CoAl6Ge2 [P-62m]; r²SCAN+rVV10; energy of formation: -0.11 eV per atom
Ag2In2TeS3 [C2]; r²SCAN+rVV10; energy of formation: -0.48 eV per atom